Calculated properties

Crystal  Space group  Theory  Remark  Result
MgRh$_{2}$O$_{4}$(111) with an Ag$_{3}$Sn(100) overlayer  -  r2SCAN+rVV10  -  shortest interfacial contact distance 2.11 Å; dipole-induced potential shift at the interface 1.11 eV
Ga$_{0.75}$In$_{0.25}$As/GaSb$_{0.4375}$As$_{0.5625}$ interface, pseudomorphic on InP(001)  -  HSE06 + SOC  -  CBO (GaSb0.4375As0.5625 − Ga0.75In0.25As) 0.336 eV; VBO (Ga0.75In0.25As − GaSb0.4375As0.5625) -0.254 eV; calculated bandgap of Ga0.75In0.25As 0.609 eV; calculated bandgap of GaSb0.4375As0.5625 0.690 eV
CoZn3  I4/mmm  r2SCAN  -  heat of formation -0.03 eV per atom
rhombohedral Al$_{2}$O$_{3}$(0001) with a Mg$_{3}$Sb$_{2}$(10$\bar{1}$1) overlayer  -  r2SCAN+rVV10  -  ideal work of separation 1.59 J/m2; shortest interfacial contact distance 2.02 Å; dipole-induced potential shift at the interface -0.565 eV
LaYO$_{3}$(100) with a Mg(0001) overlayer  -  r2SCAN+rVV10  this method failed a lab check: work of separation  ideal work of separation 0.928 J/m2
ZrO$_{2}$ with an IrMo overlayer  -  r2SCAN with HSE06 band edges  a learned potential made the glass; doubtful  E$_{F}$ − E$_{v}$ at the interface 3.56 eV
P63/mmc La(0001) on Pm-3m ScF3(110)  -  r2SCAN+rVV10 with HSE06 band edges  this method failed a lab check: a barrier's change between two metals on one substrate  E$_{c}$ − E$_{F}$ at the interface 1.20 eV; E$_{F}$ − E$_{v}$ at the interface 7.59 eV
Ag(001) on PbO(001) (litharge structure)  -  r2SCAN+rVV10  this method failed a lab check: a work of adhesion's change between two substrates  ideal work of separation 0.620 J/m2; W$_{adh}$ (upper limit 2 × metal surface energy) 0.622 J/m2; Young–Dupré contact angle 121 degrees
Si(100) with a Cs$_{2}$S(001) overlayer, coincidence cell 2  -  r2SCAN+rVV10  -  ideal work of separation 0.820 J/m2; shortest interfacial contact distance 2.18 Å; dipole-induced potential shift at the interface -3.27 eV
MgBr$_{2}$(0001)/SrH$_{2}$(001) heterointerface  -  r2SCAN+rVV10 with HSE06 band edges  -  VBO (MgBr$_{2}$ − SrH$_{2}$) -3.06 eV; CBO (MgBr$_{2}$ − SrH$_{2}$) -1.81 eV
Ta$_{2}$Ni(110) deposited on Si$_{2}$CN$_{4}$(100)  -  r2SCAN+rVV10 with HSE06 band edges  this method failed a lab check: a barrier's change between two metals on one substrate  E$_{c}$ − E$_{F}$ at the interface 3.18 eV; E$_{F}$ − E$_{v}$ at the interface 2.59 eV
P63/mmc PtSb(10-10) on Cmc21 Y3GaO6(110), fit 2  -  r2SCAN+rVV10  this method failed a lab check: work of separation  ideal work of separation 0.605 J/m2